DFT results

We ran HSE06 on migration of the F_O–V_O pair in O2Ti (rutile, triply positive) (remark: The guest and the vacancy have formal charges of one sign, so they may repel, and be kept together only by the definition; this method missed its lab check) and found that its E_mig for diffusion in three dimensions is 1.35 eV.
When interstitial S (S_i) in InS3Sb in #62 is calculated with r2SCAN+rVV10 with HSE06 band edges (remark: further charges may be stable), the ZPL (h⁺ capture at q = +1) is 1.10 eV and the structural relaxation energy after a defect of charge +1 captures a hole is 1.07 eV.
When S vacancy hopping in BiS3Sb in #62 (ion charge: -2, path: the easiest) is calculated with HSE06 on a learned potential's paths, the activation energy for migration is 0.56 eV.
We ran r2SCAN on the Cl interstitial paired with C at a substitutional site (Cl_i–C_Si) in Si and found that its binding energy (> 0 is attractive) for C_Si^× + Cl_i^• → (C_Si-Cl_i)^• is 0.40 eV.
When the (010) B4S7Sr surface in #31 (top layer 2 S, then SrB2S, from the bulk band edges) is calculated with HSE06, the E_vac − E_VBM is 6.26 eV.
When the (10-11) Bi2Mg2Yb surface in #164 (top layer Mg, then Bi) is calculated with r2SCAN+rVV10, the Δz of surface Mg (positive away from the slab center) is -0.34 Å.
We ran HSE06 on the (010) Ca2O4Pd surface in #55 (top layer O, then Pd, from the bulk band edges) and found that its CBM depth below vacuum is 4.99 eV.
We ran HSE06 on the (001) Ba2O2RuSe2 surface in #12 (top layer BaSe, then O, from the bulk band edges) and found that its E_vac − E_VBM is 3.94 eV.
We ran r2SCAN+rVV10 on the (001) surface of Rb2GeS3 in C2/m (ending in S over Rb) and found that its surface energy per unit area is 0.29 J/m².
We ran r2SCAN with HSE06 band edges on B on Sn's site in SrCaSn in Pnma (in the growth that favours it most) and found that its defect formation enthalpy with the Fermi energy at midgap is 2.28 eV.
We ran HSE06 on Ba on Hf's site next to Zr on Hf's site in monoclinic HfO2 in P21/c and found that its metastable double acceptor level (-/2-) above Ev is 1.52 eV and its metastable double acceptor level (-/2-) below Ec is 4.17 eV.
When the (013) MoO6TeZn surface in #18 (top layer a half layer of O, then a half layer of Te, O (out of ZnO2), a half layer of O, Mo, O, O, a half layer of O, ZnO (out of ZnO2), a half layer of Te, ZnO2, a half layer of O and Mo) is calculated with r2SCAN+rVV10, the empty surface state depth below EC is 0.26 eV and the isotropic part of the surface stress tensor (positive for tension) is 0.3 N/m.